Simulation summary

tetragonal (P42/nmc) HfO2:Ni with Ni at a cation-site fraction of 3.12% and compensating V_O at an O-site fraction of 1.56%, unstressed, disorder represented by a single Hf31NiO63 quasirandom cell
functional: r2SCAN+rVV10
remark: the tetragonal cell is distorted, and is tetragonal only on average
effective coordination of Ni atoms: 4.6
average bond length of Ni: 2.035 Å
effective coordination of Hf atoms: 6.6
average bond length of Hf: 2.129 Å
effective coordination of O atoms: 3.3
average bond length of O: 2.129 Å

Pca2₁ ZrO2 with 9.38% Ni on cation sites, compensated by vacancies on 4.69% of O sites, unstressed, disorder represented by a single Zr29Ni3O61 quasirandom cell
functional: r2SCAN+rVV10
effective coordination of Ni atoms: 4.9
average bond length of Ni: 2.039 Å
effective coordination of Zr atoms: 6.5
average bond length of Zr: 2.136 Å
effective coordination of O atoms: 3.4
average bond length of O: 2.130 Å